Calculated properties

r2SCAN predicts that the (1 3 0) orthorhombic Pt3Te2 surface (Cmcm, #63) (remark: perhaps lowered by a distortion) has a surface energy per unit area of 0.28 J m⁻².
r2SCAN predicts that the (2 1 0) orthorhombic Pd4GaSi surface (Pnma, #62) has a surface energy per unit area of 1.43 J m⁻².
r2SCAN gives the (11-22) hexagonal ZrBe2 surface (P6/mmm, #191) a surface energy per unit area of 2.06 J m⁻².
PBEsol predicts that the (2 0 1) orthorhombic Sc2HfSe4 surface (Cmmm, #65) has a surface energy per unit area of 0.48 J m⁻².
r2SCAN+rVV10 predicts that the (2 1 1) cubic Laves phase LaAl2 surface has a surface energy per unit area of 1.33 J m⁻².
r2SCAN+rVV10 gives the (211) surface of ZrGe (Pnma) a surface energy per unit area of 1.72 J m⁻².
r2SCAN predicts that the (0 0 1) monoclinic Sm(IO3)3 surface (P2_1/c, #14) has a surface energy per unit area of 0.40 J m⁻².
r2SCAN+U predicts that the (10-12) surface of LaMnSbO6 (P312) has a surface energy per unit area of 1.31 J m⁻².
r2SCAN predicts that the (1 0 0) orthorhombic CaYScO4 surface (Pnma, #62) has a surface energy per unit area of 1.22 J m⁻².
r2SCAN gives the (210) surface of RhSbSe (P213) a surface energy per unit area of 1.24 J m⁻².
r2SCAN predicts that the (1 0 0) monoclinic AgMg2InSe4 surface (Cm, #8) (remark: may be polar) has a surface energy per unit area of 0.46 J m⁻².
r2SCAN predicts that the (1 1 0) tetragonal Sc2Ir5B3 surface (P4/mbm, #127) (terminated at a different atomic plane) (remark: perhaps lowered by a distortion) has a surface energy per unit area of 2.06 J m⁻².
r2SCAN gives the (1 1 0) orthorhombic ZnInAsSe surface (I2_12_12_1, #24) a surface energy per unit area of 0.58 J m⁻².
r2SCAN predicts that the (1 0 0) tetragonal Nb4MoSn2Si surface (I4/mcm, #140) has a surface energy per unit area of 1.88 J m⁻².
r2SCAN gives the (10-11) hexagonal Co13Pt3 surface (P-6m2, #187) a surface energy per unit area of 2.23 J m⁻².
r2SCAN predicts that the (0 1 0) orthorhombic Ba2CaPd3O6 surface (Fmmm, #69) has a surface energy per unit area of 0.95 J m⁻².
r2SCAN predicts that the (12-33) trigonal Ti3Ni4Ga2 surface (P-3m1, #164) (spin-unpolarized) has a surface energy per unit area of 2.13 J m⁻².
r2SCAN predicts that the (111) surface of CsGaO2 (Fd-3m) has a surface energy per unit area of 0.72 J m⁻².
r2SCAN predicts that the (110) surface of InGa7Al24N32 (Cm) has a surface energy per unit area of 2.28 J m⁻².
LDA gives the (1 1 1) tetragonal ScZnGa2 surface (P4/mmm, #123) a surface energy per unit area of 1.56 J m⁻².
r2SCAN+rVV10 predicts that the (2 1 2) tetragonal ZrZnAl2 surface (P4/mmm, #123) has a surface energy per unit area of 2.03 J m⁻².
r2SCAN gives the (1 0 1) tetragonal La2Pt3GaSi4 surface (P-4m2, #115) a surface energy per unit area of 1.41 J m⁻².
r2SCAN predicts that the (0 1 0) monoclinic NiSiO3 surface (C2/c, #15) has a surface energy per unit area of 1.20 J m⁻².
r2SCAN gives the (1 2 3) tetragonal Cd2SiS4 surface (I-4, #82) a surface energy per unit area of 0.58 J m⁻².
r2SCAN predicts that the (1 1 0) tetragonal Sr8InAl11O24Se2 surface (P-4, #81) (remark: may be polar) has a surface energy per unit area of 1.30 J m⁻².
r2SCAN predicts that the (110) surface of PbSn3 (P-4m2) has a surface energy per unit area of 0.55 J m⁻².
r2SCAN predicts that the (2 1 0) cubic RhAuBe2 surface (Fm-3m, #225) has a surface energy per unit area of 1.77 J m⁻².
r2SCAN predicts that the (12-38) surface of Sc3MgAg4 (R-3m) has a surface energy per unit area of 1.31 J m⁻².
r2SCAN gives the (11-20) hexagonal TiO surface (P-62m, #189) a surface energy per unit area of 1.86 J m⁻².
PBEsol predicts that the (1 1 0) tetragonal ZrTaN surface (P4/nmm, #129) has a surface energy per unit area of 2.15 J m⁻².
r2SCAN gives the (1 0 0) orthorhombic CaAuCd surface (Pnma, #62) a surface energy per unit area of 0.88 J m⁻².
r2SCAN+rVV10 predicts that the (102) surface of SnGe3 (P-4m2) has a surface energy per unit area of 1.06 J m⁻².